First-principles data

Task: estimate the PET-OMAD-S (machine-learned potential) result for ordered In₀.₈Ga₀.₂P (Imm2).
Answer: formation energy per atom -0.23 eV/atom

Q: What does DFT (LDA) give for Al₂Ni₂CoTi (Amm2) (remark: doubtful: it includes the strain energy of another functional's geometry)?
A: The formation energy per atom is -0.61 eV/atom.